Calculated properties

According to LAK on r2SCAN geometries, Si:Sb (Fd-3m, 3.12 at.% substitutional, N_Sb = 1.5×10²¹ cm⁻³) (neutral dopants in a periodic supercell, undoped r2SCAN lattice parameters, without SOC) (remark: not checked against measurements) has an EF relative to the CB edge (undoped host, rigid bands, equal number of added electrons) of 0.341 eV and a Fermi-level density of states N(EF) for the same number of electrons in rigid host bands of 8.1e+21 per eV per cm³.
According to optB88-vdW//rev-vdW-DF2, the elementary step Mo(PF3)* → Mo* + PF3* on the Si-terminated Mo3Si(110) slab (remark: this method puts whole depositions too far uphill) has an energy of reaction with all species adsorbed separately of -0.01 eV.
According to r2SCAN+rVV10, the reaction Si-N + NH3 → Si-NH2 + H-N of one molecule with one Si-N bond in non-crystalline Hf2Si2O5N2 (at one 1.78 Å bond picked for a low transition state, with the attacked Si bonded to 2 O and 2 N, and the leaving N to 1 Si and 3 Hf at angles of 98°, 112° and 136° to the bond, at the transition state) (remark: a learned potential made the glass; the highest of 2 saddles; a higher saddle may lie on the way) has a Si–N distance for the scissile bond (attacked to departing atom) of 1.99 Å, a Si–N_mol distance at the attacked Si of 1.88 Å, a d(N_molecule–H_transferred) of 1.02 Å and a r(leaving N···transferred H) of 2.62 Å.
At the r2SCAN+rVV10 level, the reaction O-H* + HfCl4 → O-HfCl3* + HCl at a full inhibitor layer of ethanol (bound by EtOH + OH* → C2H5O* + H2O; 5.4 per nm²) on a-Al2O3 slab with 7.2 surface OH per nm² (slab cell with a surface area of 1.11 nm²) (remark: not checked against measurements; one patch of a glass that a learned potential made; the slab has a lower form) shows an ETS relative to the separated reactants of 0.03 eV, an Ea from the adsorbed state of 1.00 eV, an inhibitor-induced shift in transition-state energy (inhibited minus uninhibited surface, each at its best site) of 1.72 eV, a ΔE, separated reactants → adsorbed products of -0.02 eV and a reaction energy to the fully separated products, referenced to the separated reactants of -0.03 eV.